Calculations on Hf3Zr3Sn2 in Pmmm with DFT-r2SCAN yield an average QTAIM charge of Hf of 0.45 e, an average QTAIM charge of Zr of 0.63 e and an average QTAIM charge of Sn of -1.62 e.